ordered In0.25Al0.75N (Cm, #8), [010] axis strained by +3%, remaining dimensions unchanged by DFT-r2SCAN => average nearest-neighbour interatomic distance 1.932 Å, smallest first-neighbour distance of nitrogen 1.866 Å, longest N–neighbour distance in the first coordination sphere 2.139 Å
rock-salt titanium nitride, [110] axis strained uniaxially by +1% by GFN1-xTB (tight binding) => E_strain 0.821 meV/atom, uniaxial stress σ (positive in tension) 2.610 GPa
CaGe2O6Sr (P4/mmm, #123) by SevenNet-0 (machine-learned potential) => G_VRH 108.5 GPa, aggregate Young's modulus Y (VRH) 267.5 GPa, elastic constant C11 286.7 GPa, elastic constant C12 108.7 GPa, elastic constant C13 104.9 GPa, elastic constant C33 290.0 GPa
PbTiO3 (Pm-3m), on the lattice of PbHfO3 by DFT-PBEsol => calculated bandgap energy 1.6 eV
Al2GaIn3Se6, two-dimensional crystal, +2.25% equibiaxial in-plane strain by WC => E_strain 7.194 meV/atom, mean normal membrane stress (tension positive) 1.653 N/m
ilmenite-type MnNiO3, [1-100] axis strained uniaxially by +3% by PET-OMat-S (machine-learned potential) (remark: not the ground state) => E_strain 6.421 meV/atom, uniaxial stress σ (positive in tension) 7.003 GPa
Al5BN8Sc2 (P3m1, #156) by DFT-PBEsol => calculated bandgap energy 2.6 eV
HfO6RuSr2 (P4/mmm, #123) by DFT-PBE => V/N 13 Å3/atom
Fe2Th (Fd-3m, #227) by DFT-r2SCAN (remark: doubtful) => B_0 87 GPa
rhombohedral perovskite lanthanum gallate by SevenNet-l3i5 (machine-learned potential) => ΔH_f -2.7 eV per atom
MoReS4 (P-3m1, #164) by DFT-PBE => density of electronic states g(E) within roughly 0.4 eV on either side of the Fermi level 0.445 states/eV per atom
In2NTe (R-3m, #166) by PET-OMat-S (machine-learned potential) => lowest zone-centre optic mode frequency (negative when imaginary) 54.68 cm^-1
Hf2SeTe7W2 (P3m1, #156) by DFT-r2SCAN => density of electronic states g(E) within roughly 0.4 eV on either side of the Fermi level 0.281 states/eV per atom
AuCu3In4 (P3m1, #156) by MACE-MPA-0 (machine-learned potential) => lowest zone-centre optic mode frequency (negative when imaginary) 19.86 cm^-1
S2TlY (R-3m, #166), at the lattice parameters of TlBiS2 by DFT-r2SCAN (remark: without LO-TO splitting) => ω_max(Γ) 258 cm^-1
Cd3Zn3STe5 (Cm), -1.5% biaxial strain in the (001) plane, other dimensions held by HSE06@PBE => calculated bandgap energy 1.5 eV